DFT (PBEsol) predicts that Cu6ZnGe in #187 (-0.8% equibiaxial strain in (0001)) has a lattice parameter a of 5.116 angstrom, a length of lattice vector c of 4.214 angstrom, a density ρ of 9.026 g/cm³, a nearest-neighbor distance averaged over all atoms of 2.545 angstrom, a shortest Ge–X distance (X in the first shell) of 2.558 angstrom and a longest center-to-vertex distance in the Ge coordination polyhedron of 2.582 angstrom.

HSEsol gives manganese(II) chloride (MnCl2) in #12 a total magnetic moment per atom of 0.00 μB/atom.